Computed values

## (111)-oriented WAl surface (Fd-3m), 10.8 Å thick film
DFT-r2SCAN results
computed energy band gap: 0.0 eV

## V4AuC2S (P-6m2), (11-20) surface, 4.5 Å film
DFT-HSE06 results
remark: doubtful: it includes the strain energy of another functional's geometry
surface formation energy: 2.1 J/m2

## Cd5ZnS4Te2 (P3m1), P substituting for Te (site 2 of 2), 1 in 8
DFT-PBEsol results
ΔE_sub: 0.8 eV

## ordered Hf0.5Ti1.5Al (P-3m1), vanadium atom occupying a hafnium lattice site, 1 in every 6 substituted
DFT-HSE06 results
remark: doubtful: it includes the strain energy of another functional's geometry
ΔE_sub: 0.4 eV

## D022 titanium trialuminide (I4/mmm), Ru_{Al} defect (site 2 of 2), 1 in every 27 substituted
DFT-HSE06 results
D(E) averaged from about 0.4 eV below to about 0.4 eV above EF: 0.355 states/eV per atom

## Co2Cu2Al (R-3m)
PBEsol+DMFT results
long-time d-shell moment in the paramagnet (maximum over sites): 0.367 μ_B
largest instantaneous d-electron local moment: 1.452 μ_B
quasiparticle mass enhancement factor m*/mb: 1.607

## kotulskite (PdTe) (P63/mmc), Mg substituting for Pd, 1 in 16
vdW-DF3-opt1 results
ΔE_sub: -0.7 eV

## InGa4Al3N8 (Cm), neutral Al vacancy (site 2 of 3), 32-atom cell
r²SCAN+rVV10 results
net spin magnetic moment per cell: 3 μ_B
largest single-site spin moment (m_max): 0.649 μ_B

## wurtzite gallium arsenide, Sb_{Ga} defect, 1 in every 18 substituted
DFT-HSE06 results
remark: doubtful
computed largest gap near EF: 0.465 eV
net spin magnetic moment per cell: 0.000 μ_B
experiment: undoped GaAs (sphalerite, F-43m): band gap 1.43 eV (at Γ)

## niobium(V) oxide (C2/m), Pt_{Nb} defect, 1 in every 8 substituted
DFT-HSE06 results
lattice constant a: 8.286 Å
lattice constant b: 6.726 Å
lattice parameter c: 5.505 Å
average distance from the dopant site to its 5 nearest neighbors: 1.911 Å
ΔV/V (per-atom volumes): -3.529 %

## MgHfZr6 (P4/mmm), Zr_{Hf}× defect, 32 atoms per supercell
DFT-r2SCAN results
D(E) averaged from about 0.4 eV below to about 0.4 eV above EF: 1.159 states/eV per atom

## Cu2ZrS3 (C2/m)
r²SCAN+D3(BJ)-ATM results
remark: doubtful
harmonic mean of the directional hole effective masses: 1.043 mₑ